ScInSe2 in R3m, (11-20) surface, 9.6 Å film by r2SCAN+SOC -> ionization potential (IP) 4.87 eV